Calculated properties

Crystal & Space group & Case & Method & Maximum distance from F to its first-shell neighbors [Å] & (V − V$_0$)/V$_0$ [%] \\
\hline
C$_{10}$H$_4$F$_2$O$_2$S & Pnma & at 1.5 GPa & HSE06+D3 & 1.348 & -9.195 \\